{"formula": "hexagonal Nb5As4Se", "sg": "P-6m2", "xc": "DFT (PBEsol)", "modulus of elasticity in shear [GPa]": 108, "Young's modulus E [GPa]": 268}
{"formula": "TaCuSi", "sg": "P-62m", "xc": "DFT (r2SCAN)", "modulus of elasticity in shear [GPa]": 65, "Young's modulus E [GPa]": 175}
{"formula": "cubic Sc3TiPt4", "sg": "Im-3m", "xc": "DFT (PBEsol)", "modulus of elasticity in shear [GPa]": 38, "Young's modulus E [GPa]": 107}
{"formula": "BNH", "sg": "Cmcm", "xc": "r2SCAN+rVV10", "modulus of elasticity in shear [GPa]": 28, "Young's modulus E [GPa]": 70}
{"formula": "trigonal hafnium molybdate (HfMo2O8)", "sg": "P-3m1", "xc": "DFT (r2SCAN)", "modulus of elasticity in shear [GPa]": 14, "Young's modulus E [GPa]": 37}
{"formula": "Heusler DyCu2In", "xc": "DFT (r2SCAN)", "modulus of elasticity in shear [GPa]": 45, "Young's modulus E [GPa]": 117}
{"formula": "CaSn4Te5", "sg": "I4/m", "xc": "r2SCAN+rVV10", "modulus of elasticity in shear [GPa]": 28, "Young's modulus E [GPa]": 70}
{"formula": "K2Te3", "sg": "Pnma", "xc": "r2SCAN+rVV10", "modulus of elasticity in shear [GPa]": 10, "Young's modulus E [GPa]": 25}
{"formula": "tetragonal Cs2ZnSnTe4", "sg": "I-42m", "xc": "r2SCAN+rVV10", "modulus of elasticity in shear [GPa]": 11, "Young's modulus E [GPa]": 29}
{"formula": "BiSc2O2", "sg": "I4/mmm", "xc": "DFT (r2SCAN)", "modulus of elasticity in shear [GPa]": 36, "Young's modulus E [GPa]": 94}
{"formula": "LuHf2Be2Ge2", "sg": "Immm", "xc": "DFT (r2SCAN)", "modulus of elasticity in shear [GPa]": 94, "Young's modulus E [GPa]": 226}
{"formula": "hexagonal MoTe", "sg": "P6_3/m", "xc": "r2SCAN+rVV10", "modulus of elasticity in shear [GPa]": 11, "Young's modulus E [GPa]": 30}